Relaxed structures from a DFT study of Si(OEt)4 adsorbed on chlorinated rutile TiO2(110), with 2.6 terminal Cl and 2.6 bridging Cl per nm²

They can include metastable forms and reference structures, such as a clean host or a free molecule. Learned potentials proposed many of the starting structures, and made any amorphous part.

A slab (C8Cl6H32O79SiTi36), relaxed in r2SCAN+rVV10 with the first 54 atoms held:
162
Lattice="10.9719 0 0 3.3121 10.4601 0 0 0 35" pbc="T T F"
H 0.694 0.504 5
H 3.074 2.247 5
H 5.455 3.991 5
H 7.835 5.734 5
H 10.216 7.477 5
H 12.597 9.221 5
H 6.2 1.511 5.433
O 2.484 1.582 5.391
O 4.865 3.325 5.391
H 8.581 3.255 5.433
H 10.962 4.998 5.433
O 7.245 5.068 5.391
H 2.371 6.741 5.433
O 9.626 6.812 5.391
H 4.751 8.485 5.433
O 12.007 8.555 5.391
H 7.132 10.228 5.433
O 3.415 10.299 5.391
O 6.676 0.872 6.001
O 9.057 2.615 6.001
O 11.438 4.358 6.001
O 2.846 6.102 6.001
O 5.227 7.845 6.001
O 7.608 9.588 6.001
Ti 0 0 7.27
Ti 5.486 0 7.27
O 9.032 0.152 7.27
O 4.321 1.591 7.27
Ti 2.381 1.743 7.27
Ti 7.867 1.743 7.27
O 11.413 1.895 7.27
O 6.701 3.335 7.27
Ti 4.761 3.487 7.27
Ti 10.247 3.487 7.27
O 2.821 3.639 7.27
O 9.082 5.078 7.27
Ti 1.656 5.23 7.27
Ti 7.142 5.23 7.27
O 5.202 5.382 7.27
O 11.463 6.821 7.27
Ti 4.037 6.973 7.27
Ti 9.523 6.973 7.27
O 7.583 7.125 7.27
O 2.871 8.565 7.27
Ti 6.417 8.717 7.27
Ti 11.903 8.717 7.27
O 9.963 8.869 7.27
O 5.252 10.308 7.27
O 6.676 0.872 8.538
O 9.057 2.615 8.538
O 11.438 4.358 8.538
O 2.846 6.102 8.538
O 5.227 7.845 8.538
O 7.608 9.588 8.538
O 0.022 0.001 9.273
O 2.41 1.746 9.3
O 4.759 3.458 9.293
O 7.161 5.223 9.273
O 9.551 6.976 9.291
O 11.907 8.708 9.288
Ti 5.907 4.313 10.442
Ti 13.105 9.576 10.382
O 8.626 0.71 10.539
Ti 1.287 0.927 10.492
O 10.997 2.455 10.543
Ti 9.068 2.626 10.544
O 7.136 2.753 10.535
O 2.415 4.205 10.546
O 9.504 4.492 10.538
O 4.798 5.947 10.53
Ti 8.36 6.127 10.473
O 11.893 6.249 10.528
O 7.181 7.689 10.533
O 3.295 7.993 10.526
O 9.567 9.44 10.547
Ti 7.609 9.596 10.524
O 5.687 9.736 10.533
Ti 6.695 0.852 10.574
O 4.762 1.013 10.561
Ti 11.46 4.351 10.597
Ti 2.852 6.098 10.562
Ti 5.231 7.835 10.635
Ti 10.678 7.792 10.627
Ti 3.598 2.623 10.727
O 2.381 1.724 11.847
O 4.799 3.498 11.834
O 7.172 5.201 11.762
O 9.534 6.963 11.819
O 11.932 8.705 11.846
O 3.308 10.443 11.778
O 11.462 4.387 12.505
O 2.832 6.111 12.503
O 5.218 7.855 12.525
O 7.617 9.591 12.495
O 6.703 0.886 12.576
O 9.057 2.598 12.562
Ti 7.164 5.226 13.53
Ti 3.329 10.452 13.549
Ti 7.884 1.76 13.683
Ti 11.908 8.718 13.67
O 11.397 1.866 13.818
O 6.739 3.346 13.845
Ti 10.393 3.59 13.837
O 9.078 5.089 13.835
O 5.261 5.397 13.772
Ti 3.944 6.901 13.794
O 7.559 7.095 13.752
Ti 6.472 8.751 13.775
O 9.995 8.876 13.846
O 5.215 10.282 13.814
O 9.04 0.142 13.858
O 4.335 1.61 13.882
O 2.847 3.606 13.868
O 11.456 6.863 13.942
O 2.881 8.59 13.862
Ti 8.685 10.412 13.891
Ti 2.368 1.748 14.028
Ti 4.779 3.521 14.021
Ti 1.682 5.259 13.999
Ti 9.506 6.99 14.03
O 11.475 4.339 15.033
O 2.915 6.085 15.019
O 7.578 9.565 14.984
Cl 9.09 2.684 15.639
Cl 5.293 7.795 15.627
Cl 6.678 0.794 15.66
H 10.087 0.046 15.879
Cl 2.237 1.598 16.246
Cl 4.887 3.705 16.239
Cl 9.213 7.036 16.222
O 12.589 8.763 16.576
H 3.549 9.489 16.822
C 13.5 9.872 16.767
H 10.732 4.715 17.227
O 12.026 6.277 17.241
H 4.012 6.316 17.472
H 8.852 0.649 17.924
Si 12.469 7.705 17.861
H 10.201 9.476 17.856
C 9.875 0.273 17.972
H 10.555 1.127 17.972
C 11.278 5.295 17.972
H 1.988 3.965 18.149
H 5.51 8.134 18.427
C 3.943 6.655 18.51
H 10.547 5.794 18.616
O 2.919 7.644 18.638
C 12.182 4.395 18.783
H 9.39 8.233 18.81
C 10.211 8.957 18.821
H 6.054 6.508 18.864
H 13.325 10.181 18.902
C 5.251 7.237 18.991
O 11.44 8.254 18.985
H 3.674 5.785 19.115
H 11.599 3.579 19.217
H 1.682 4.943 19.602
H 9.081 10.455 19.86
H 7.523 0.211 19.97
H 5.184 7.504 20.046
C 10.034 9.932 19.961
H 10.042 9.406 20.916

A slab (C8Cl6H32O79SiTi36), relaxed in r2SCAN+rVV10 with the first 54 atoms held:
162
Lattice="10.9719 0 0 3.3121 10.4601 0 0 0 35" pbc="T T F"
H 0.694 0.504 5
H 3.074 2.247 5
H 5.455 3.991 5
H 7.835 5.734 5
H 10.216 7.477 5
H 12.597 9.221 5
H 6.2 1.511 5.433
O 2.484 1.582 5.391
O 4.865 3.325 5.391
H 8.581 3.255 5.433
H 10.962 4.998 5.433
O 7.245 5.068 5.391
H 2.371 6.741 5.433
O 9.626 6.812 5.391
H 4.751 8.485 5.433
O 12.007 8.555 5.391
H 7.132 10.228 5.433
O 3.415 10.299 5.391
O 6.676 0.872 6.001
O 9.057 2.615 6.001
O 11.438 4.358 6.001
O 2.846 6.102 6.001
O 5.227 7.845 6.001
O 7.608 9.588 6.001
Ti 0 0 7.27
Ti 5.486 0 7.27
O 9.032 0.152 7.27
O 4.321 1.591 7.27
Ti 2.381 1.743 7.27
Ti 7.867 1.743 7.27
O 11.413 1.895 7.27
O 6.701 3.335 7.27
Ti 4.761 3.487 7.27
Ti 10.247 3.487 7.27
O 2.821 3.639 7.27
O 9.082 5.078 7.27
Ti 1.656 5.23 7.27
Ti 7.142 5.23 7.27
O 5.202 5.382 7.27
O 11.463 6.821 7.27
Ti 4.037 6.973 7.27
Ti 9.523 6.973 7.27
O 7.583 7.125 7.27
O 2.871 8.565 7.27
Ti 6.417 8.717 7.27
Ti 11.903 8.717 7.27
O 9.963 8.869 7.27
O 5.252 10.308 7.27
O 6.676 0.872 8.538
O 9.057 2.615 8.538
O 11.438 4.358 8.538
O 2.846 6.102 8.538
O 5.227 7.845 8.538
O 7.608 9.588 8.538
O 0.028 0 9.271
O 2.412 1.744 9.301
O 4.761 3.456 9.293
O 7.163 5.221 9.274
O 9.549 6.971 9.288
O 11.909 8.706 9.283
Ti 5.909 4.311 10.443
Ti 13.111 9.575 10.375
O 8.628 0.709 10.531
Ti 1.289 0.926 10.496
O 10.999 2.455 10.541
Ti 9.072 2.625 10.547
O 7.139 2.751 10.541
O 2.417 4.204 10.545
O 9.504 4.489 10.544
O 4.799 5.946 10.527
Ti 8.358 6.125 10.48
O 11.893 6.248 10.531
O 7.182 7.688 10.53
O 3.296 7.993 10.53
O 9.567 9.438 10.543
Ti 7.611 9.597 10.525
O 5.687 9.734 10.538
Ti 6.701 0.85 10.573
O 4.765 1.012 10.567
Ti 11.463 4.35 10.599
Ti 2.856 6.097 10.564
Ti 5.235 7.834 10.64
Ti 10.673 7.785 10.613
Ti 3.601 2.622 10.725
O 2.384 1.724 11.847
O 4.801 3.501 11.833
O 7.17 5.205 11.765
O 9.535 6.963 11.816
O 11.927 8.711 11.829
O 14.271 10.45 11.78
O 11.466 4.378 12.508
O 2.838 6.104 12.503
O 5.228 7.844 12.528
O 7.619 9.582 12.496
O 6.72 0.875 12.579
O 9.066 2.582 12.569
Ti 7.168 5.223 13.535
Ti 11.914 8.71 13.637
Ti 3.326 10.454 13.555
Ti 7.89 1.754 13.693
O 11.406 1.863 13.829
O 6.749 3.34 13.841
Ti 10.399 3.585 13.846
O 9.083 5.083 13.833
O 5.269 5.396 13.785
Ti 3.945 6.9 13.8
O 7.561 7.09 13.773
O 2.878 8.578 13.834
Ti 6.475 8.742 13.786
O 9.999 8.868 13.849
O 5.217 10.278 13.804
O 9.049 0.128 13.896
O 4.348 1.605 13.867
O 2.856 3.601 13.866
O 11.464 6.859 13.936
Ti 8.69 10.403 13.882
Ti 2.379 1.735 14.019
Ti 4.784 3.517 14.017
Ti 1.691 5.248 13.998
Ti 9.517 6.983 14.042
O 11.48 4.34 15.039
O 2.92 6.073 15.02
O 7.584 9.562 14.985
Cl 5.255 7.841 15.64
Cl 6.674 0.791 15.663
Cl 9.097 2.683 15.654
H 14.129 10.074 15.963
Cl 2.294 1.591 16.233
Cl 4.908 3.684 16.234
Cl 9.234 7.01 16.232
H 9.286 0.144 16.679
O 12.932 8.584 16.679
C 13.435 9.915 16.811
H 10.689 4.755 17.3
O 12.045 6.259 17.316
H 4.023 6.198 17.407
H 10.427 9.165 17.596
C 11.278 5.292 18.044
Si 12.659 7.602 17.985
H 11.144 0.839 18.051
H 1.912 3.865 18.146
H 4.148 9.661 18.149
C 14.2 10.238 18.077
C 4.027 6.355 18.49
H 5.645 7.786 18.508
H 10.583 5.807 18.717
H 6.144 6.102 18.705
C 10.504 9.079 18.685
C 12.156 4.331 18.813
H 8.058 0.582 18.927
O 3.021 7.306 18.857
H 3.784 5.394 18.952
C 5.377 6.834 18.967
O 11.669 8.334 19.046
H 9.628 8.519 19.028
H 13.601 10.047 18.968
H 6.3 0.525 19.098
H 11.541 3.544 19.256
C 10.539 10.451 19.317
H 1.716 4.838 19.62
H 5.374 6.964 20.05
H 10.649 10.373 20.399

A slab (C8Cl6H32O79SiTi36), relaxed in r2SCAN+rVV10 with the first 54 atoms held:
162
Lattice="10.9719 0 0 3.3121 10.4601 0 0 0 35" pbc="T T F"
H 0.694 0.504 5
H 3.074 2.247 5
H 5.455 3.991 5
H 7.835 5.734 5
H 10.216 7.477 5
H 12.597 9.221 5
H 6.2 1.511 5.433
O 2.484 1.582 5.391
O 4.865 3.325 5.391
H 8.581 3.255 5.433
H 10.962 4.998 5.433
O 7.245 5.068 5.391
H 2.371 6.741 5.433
O 9.626 6.812 5.391
H 4.751 8.485 5.433
O 12.007 8.555 5.391
H 7.132 10.228 5.433
O 3.415 10.299 5.391
O 6.676 0.872 6.001
O 9.057 2.615 6.001
O 11.438 4.358 6.001
O 2.846 6.102 6.001
O 5.227 7.845 6.001
O 7.608 9.588 6.001
Ti 0 0 7.27
Ti 5.486 0 7.27
O 9.032 0.152 7.27
O 4.321 1.591 7.27
Ti 2.381 1.743 7.27
Ti 7.867 1.743 7.27
O 11.413 1.895 7.27
O 6.701 3.335 7.27
Ti 4.761 3.487 7.27
Ti 10.247 3.487 7.27
O 2.821 3.639 7.27
O 9.082 5.078 7.27
Ti 1.656 5.23 7.27
Ti 7.142 5.23 7.27
O 5.202 5.382 7.27
O 11.463 6.821 7.27
Ti 4.037 6.973 7.27
Ti 9.523 6.973 7.27
O 7.583 7.125 7.27
O 2.871 8.565 7.27
Ti 6.417 8.717 7.27
Ti 11.903 8.717 7.27
O 9.963 8.869 7.27
O 5.252 10.308 7.27
O 6.676 0.872 8.538
O 9.057 2.615 8.538
O 11.438 4.358 8.538
O 2.846 6.102 8.538
O 5.227 7.845 8.538
O 7.608 9.588 8.538
O 0.029 0.004 9.273
O 2.411 1.743 9.304
O 4.761 3.457 9.294
O 7.163 5.22 9.276
O 9.545 6.972 9.286
O 11.912 8.707 9.278
Ti 5.907 4.31 10.443
Ti 13.113 9.579 10.37
O 8.629 0.711 10.534
Ti 1.292 0.927 10.504
O 10.997 2.453 10.543
O 7.136 2.752 10.542
O 2.416 4.203 10.546
O 9.504 4.491 10.54
O 4.801 5.947 10.529
Ti 8.357 6.12 10.484
O 11.894 6.248 10.53
O 7.18 7.687 10.534
O 3.296 7.994 10.527
O 9.566 9.438 10.543
Ti 7.609 9.592 10.53
O 5.687 9.733 10.538
Ti 6.697 0.85 10.57
O 4.764 1.01 10.569
Ti 9.069 2.624 10.551
Ti 11.462 4.347 10.596
Ti 2.857 6.097 10.559
Ti 5.232 7.835 10.645
Ti 10.671 7.781 10.601
Ti 3.597 2.62 10.729
O 2.382 1.723 11.849
O 4.801 3.498 11.834
O 7.168 5.214 11.77
O 9.538 6.962 11.814
O 11.926 8.721 11.81
O 3.307 10.437 11.794
O 11.459 4.371 12.504
O 2.847 6.109 12.497
O 5.219 7.853 12.537
O 7.61 9.574 12.502
O 6.712 0.874 12.578
O 9.062 2.596 12.566
Ti 7.16 5.232 13.54
Ti 11.891 8.731 13.608
Ti 3.325 10.453 13.57
Ti 7.885 1.764 13.688
O 11.404 1.865 13.827
O 6.747 3.351 13.844
O 9.081 5.078 13.834
O 5.257 5.394 13.77
Ti 3.935 6.913 13.81
O 7.589 7.09 13.81
Ti 6.466 8.745 13.81
O 5.217 10.277 13.842
O 9.052 0.146 13.877
O 4.334 1.606 13.874
O 2.853 3.609 13.861
Ti 10.397 3.582 13.86
O 11.476 6.872 13.897
O 2.858 8.584 13.884
O 9.992 8.868 13.858
Ti 8.683 10.409 13.878
Ti 4.78 3.524 14.015
Ti 1.693 5.239 13.962
Ti 9.532 6.963 14.046
Ti 2.375 1.737 14.052
O 11.474 4.372 15.037
O 2.878 6.095 15.021
O 7.585 9.563 14.994
Cl 9.102 2.652 15.644
Cl 5.294 7.754 15.625
Cl 6.645 0.824 15.651
H 11.982 9.406 15.982
Cl 4.89 3.724 16.232
Cl 2.253 1.657 16.251
Cl 9.435 6.925 16.269
H 12.359 7.865 16.796
C 12.356 8.955 16.917
O 13.692 9.427 17.072
H 3.394 6.704 17.282
H 7.655 9.455 17.479
H 10.402 9.084 17.788
H 10.687 1.786 17.881
C 11.424 9.375 18.034
H 2.282 4.645 18.073
O 5.08 9.409 18.088
H 11.456 10.457 18.169
H 12.185 6.037 18.3
C 3.321 6.499 18.354
H 3.989 0.372 18.529
Si 3.522 9.186 18.492
C 7.417 9.747 18.503
C 2.152 5.58 18.623
H 4.26 6.025 18.661
C 10.554 2.053 18.93
H 6.282 7.971 18.951
H 11.706 8.899 18.975
C 6.154 9.06 18.965
H 10.953 3.059 19.076
O 3.172 7.718 19.093
H 9.485 2.068 19.151
H 8.251 9.47 19.151
H 1.374 1.07 19.6
H 2.075 5.356 19.688
O 14.064 10.204 19.679
C 11.272 1.067 19.824
H 5.908 9.349 19.995
H 11.148 1.331 20.877
